Simulation summary

amorphous In-Ga-Zn-O (In:Ga:Zn = 2:2:1), In atom (bonded to 6 O at 2.09 to 2.30 Å), defect-free, quenched sample 8 by r²SCAN with semicore states (remark: such values missed their lab check, which had only other elements; a learned potential made the glass) -> C_Q (e²qQ/h) of ¹¹⁵In -192 MHz
clean (111) surface of rhodium, reaction HfCl4 → HfCl3* + Cl*, 0.99 nm² cell by rev-vdW-DF2//r²SCAN+rVV10 (remark: r2SCAN+rVV10 missed its lab check on barriers; its electronic state is in doubt; r2SCAN+rVV10's magnetism here may be an artefact) -> activation barrier from the adsorbed state 0.19 eV, transition-state energy relative to the separated reactants -1.93 eV
reaction Mo(N(CH3)2)3(NH)* → Mo(N(CH3)2)3N* + H* on Mo/N-terminated β-Mo2N(001) by optB88-vdW//rev-vdW-DF2 (remark: this method puts whole depositions too far uphill) -> reaction energy with each species adsorbed separately -0.14 eV
polar orthorhombic (Pca21) ZrO2, (111) film at 0% biaxial strain, uniform polarization reversal with the polar and spacer layers swapping roles by r²SCAN+rVV10 (remark: not checked against measurements) -> transition-state energy for polarization switching, relative to the initial polar state 42.6 meV per formula unit, P_s along c (ΔP/2) 53.7 μC/cm2, out-of-plane spontaneous polarization 31.3 μC/cm2
N2O adsorbate on a clean Cu2O(111) substrate, coverage 0.81 per nm², intact by r²SCAN+rVV10 (remark: distant slab atoms move, so it may depend on the cell's size; the surface is metastable, as it has a lower form) -> substrate deformation energy E_def,sub 0.30 eV, molecular deformation energy on adsorption 0.00 eV, interaction energy (E_int) of the distorted fragments, adsorbate and surface -1.07 eV, nonlocal correlation contribution to the adsorption energy (dispersion) -0.12 eV, ZPE change on adsorption 0.03 eV, highest normal-mode wavenumber of the adsorbate in the harmonic approximation 2389 cm⁻¹
first transition state in the aqueous cleavage of the Ge-F bond of Ge(OH)3-F by HCl, 3 further explicit waters, etchant at 1 mol/L, its parts already together, associative path; at this point: Ge-Cl forms by B3LYP-D4/C-PCM -> length of the Ge–F bond to the leaving group 1.760 Å, abs(ν_imag) 32 cm⁻¹, Ge···Cl distance for the bond being formed 3.111 Å, forming bond–leaving group bond angle 169 degrees
otherwise H-covered Si(110), band of the twist of SiH2 bonded to two Si (mixed with the rock of SiH3 bonded to Si; one mode per cell) at the reacting site after the step Si2H6(g) → Si2H5* + H* (at two bonded surface atoms (bare Si and bare Si)), 1.3 nm² cell by r²SCAN+rVV10 (remark: the product may have lower forms) -> weight of the assigned motion in the band 68 %
M-phase (P21/c) Hf0.5Zr0.5O2 (-101) film with 8 layers of metal ions and vacuum on both sides, Hf and Zr in alternate planes, with 3 HCl taken up on each face per 35 Å² cell by r²SCAN+rVV10 (remark: not checked against measurements) -> mean cation Bader charge Q_B in cation layer 1 from the surface, averaged over the upper and lower faces 2.60 e, mean cation Bader charge Q_B in cation layer 2 from the surface, averaged over the upper and lower faces 2.66 e, mean cation Bader charge Q_B in cation layer 3 from the surface, averaged over the upper and lower faces 2.66 e, mean cation Bader charge Q_B in cation layer 4 from the surface, averaged over the upper and lower faces 2.66 e
a-SiO2 (4.1 OH/nm²), reaction O-[C4H12NSi]* + Ru(acac)3 → O-Ru(acac)2* + [C4H12NSi]acac (Ru(acac)3 = tris(acetylacetonato)ruthenium) at a full inhibitor layer of bis(dimethylamino)dimethylsilane (bound by SiMe2(NMe2)2 + H* → SiC4H12N* + C2H7N; 2.1 per nm²), 1.45 nm² cell by r²SCAN+rVV10 (remark: not checked against measurements; one patch of a glass that a learned potential made; the slab has a lower form) -> ΔE, separated reactants → adsorbed products 2.06 eV, ΔE_r for non-interacting reactants going to non-interacting products 2.23 eV
iridium (Ir) (space group Fm-3m, #225), randomly located oxygen interstitial defects (O_i), 2.9 per 100 lattice sites, atoms at rest, averaged over directions by r²SCAN + Kubo-Greenwood on PBEsol geometries (remark: not checked against measurements) -> ρ_res 14.1 μΩ·cm, ratio of residual resistivity ρ_0 to defect content 4.9 μΩ cm per % of sites
β-ZrF4(100) bearing one additional ZrF4 unit, reaction Zr(CH3)2* + 2 F* → ZrF2(CH3)2(g) at the added Zr atom (originally bonded to 6 F), 1.54 nm² cell by RPBE//r²SCAN+rVV10 (remark: not checked against measurements) -> ΔE_des of the etch product -0.85 eV
a single Mo adatom on two layers of pseudomorphic Co on Cu(111) by transition-state theory on RPBE with PBEsol's prefactor (remark: not checked against measurements; the added element's arrangement is assumed) -> k_hop per path along the easiest direction (T = 25 °C) 2.7e+06 s⁻¹, k_hop per path along the easiest direction (T = 100 °C) 4.6e+07 s⁻¹, k_hop per path along the easiest direction (T = 250 °C) 1.2e+09 s⁻¹, k_hop per path along the easiest direction (T = 400 °C) 7e+09 s⁻¹
polar orthorhombic (Pca21) HfO2 with Al on 12.5% of the cation sites and Nb on 12.5% of the cation sites, stress-free, one quasi-random Hf24Al4Nb4O64 cell by r²SCAN+rVV10 -> average effective coordination number of Al 5.4, mean bond length around Al 1.929 Å, average effective coordination number of Hf 6.4, mean bond length around Hf 2.110 Å, average effective coordination number of Nb 5.9, mean bond length around Nb 2.011 Å
the gas-phase protolysis SiH(CH3)3 + N2H4 → SiH(CH3)2(NHNH2) + CH4 by ωB97M-V//ωB97X-D3(BJ) -> enthalpy of reaction at 298 K -59.4 kJ mol⁻¹, Gibbs free energy of the products relative to the reactants at 100 °C and 1 bar -56.3 kJ mol⁻¹, Gibbs free energy of the products relative to the reactants at 200 °C and 1 bar -55.2 kJ mol⁻¹, Gibbs free energy of the products relative to the reactants at 300 °C and 1 bar -54.1 kJ mol⁻¹, Gibbs free energy of the products relative to the reactants at 400 °C and 1 bar -53.0 kJ mol⁻¹
a Si dangling bond (backed by two Si and one O) near the interface of SiO2 on Si(001), 1.2 Å into the Si from interface 1, total charge 0, reaction: Si-H + HF → Si-F + H2 by r²SCAN + harmonic transition-state theory (remark: one path at one site in one model; only H's modes are counted; no tunnelling; not checked against measurements) -> ratio of reverse rate constants for H and D, k_r(H)/k_r(D), at 125 °C 1.5, ratio of reverse rate constants for H and D, k_r(H)/k_r(D), at 400 °C 1.7
amorphous Si3N4 with 4.3 NH2 and 4.3 NH per nm², reaction N-H* + Ru(EtCp)2 → N-Ru(EtCp)* + EtCpH (Ru(EtCp)2 = bis(ethylcyclopentadienyl)ruthenium) at a full inhibitor layer of methanesulfonic acid (bound by MeSO3H + NH2* → CH3SO3* + NH3; 3.4 per nm²), 1.16 nm² cell by r²SCAN+rVV10 (remark: one patch of a glass that a learned potential made; the slab has a lower form) -> QTAIM charge of the reacting N atom at the transition state -2.10 e, QTAIM charge of the reacting H atom at the transition state 0.32 e, QTAIM charge of the reacting Ru atom at the transition state 0.84 e, QTAIM charge of the reacting C atom at the transition state -0.25 e
a-InGaO (In:Ga = 1:1), In atom (with a share of the trapped electrons; neighbours O at 2.10, 2.13, 2.28, 2.28 and 2.40 Å; nearest metal Ga at 2.76 Å; 1.99 Å from the defect) at an O vacancy (charge 0; the missing O was bonded to 3 In and 1 Ga; nearest metals Ga at 1.7 Å, In at 2.0 Å, In at 2.5 Å, In at 2.7 Å and In at 3.2 Å) by LAK ΔSCF on r²SCAN geometries (remark: not checked against measurements; a learned potential made the glass; it may ionize in a larger cell) -> In 3d binding energy relative to the average for indium in the defect-free film -0.87 eV
TiCl4 adsorbed on the clean Ni(100) surface, coverage 1.04 per nm², intact by rev-vdW-DF2 (remark: the same calculation in r2SCAN+rVV10 missed its lab check) -> adsorption energy, defined as E(adsorbate/surface) − E(surface) − E(free adsorbate) -2.70 eV
wurtzite GaN (space group P63mc), interstitial Pt, in the lowest form on its migration path by hybrid DFT (HSE06) (remark: not checked against measurements) -> lowest eigenvalue of the elastic dipole tensor in charge state 0 (positive for lattice expansion) 24.4 eV, intermediate principal elastic dipole component, charge 0 (sign convention: positive = expansive) 24.8 eV, maximum eigenvalue of the elastic dipole tensor P_ij for q = 0 (positive = expansive) 34.6 eV
pristine ruthenium (0001) substrate, O atom (bonded to S, and to Ru of the surface; one of 2 alike) of intact adsorbed MeSO3H, coverage 0.99 per nm² by r²SCAN ΔSCF on r²SCAN+rVV10 geometries (remark: not checked against measurements; at best metastable, as a reacted form is lower) -> core-level O 1s binding-energy shift (relative to O bonded to S in gaseous MeSO3H, after adding the adsorbate-free surface's work function) -0.61 eV, initial-state part of the O 1s shift (relative to O bonded to S in gaseous MeSO3H, after adding the adsorbate-free surface's work function) 2.14 eV, final-state (screening) part of the O 1s shift (relative to O bonded to S in gaseous MeSO3H, after adding the adsorbate-free surface's work function) -2.75 eV
Al2O3(0001) (α phase, clean surface), ordered monolayer of the phosphonic acid C6H6F9O3P (R-PO(OH)2 → RPO3H* + H*, R = 1H,1H,2H,2H-perfluorohexyl, H* on a surface anion) by BEEF-vdW on rev-vdW-DF2 geometries (remark: this kind of calculation missed its lab check; at one density or more, protons moved, so the layer isn't quite the equation's product; at one density or more, includes a rearrangement of the surface) -> optimal packing density among 2.04, 2.56 and 3.41 (lowest energy per molecule) 2.04 molecules/nm²
a 4-layer stack of BN in Ab Ca Ac Cb stacking, sites lettered from the bottom, anions in capitals by r²SCAN+rVV10 -> interlayer gap d between layers 1 and 2 from the bottom, measured between facing atomic planes 3.275 Å, interlayer gap d between layers 2 and 3 from the bottom, measured between facing atomic planes 3.273 Å, interlayer gap d between layers 3 and 4 from the bottom, measured between facing atomic planes 3.275 Å
atomic C on O-precovered Mo(110) (10.7 O/nm²), 1.12 nm² cell by rev-vdW-DF2 (remark: the layer has a lower arrangement that the search missed) -> Bader charge on the adsorbate (net) -1.37 e, Δφ on adsorption 0.14 eV, upper end of the adsorbate's harmonic vibrational spectrum 813 cm⁻¹
gas-phase dissociative electron attachment e⁻ + SiF4(NHMe2) → SiF3(NHMe2)⁻ (as loosely held pieces) + F by r²SCAN-D4//ωB97X-D3(BJ) (remark: not checked against measurements) -> thermochemical threshold at 0 K 4.87 eV